Simulation summary

Within DFT (r2SCAN), PdCo2La5 [I4/mcm, tetragonal] is found to have a magnetic moment per atom of 0.00 Bohr magnetons per atom.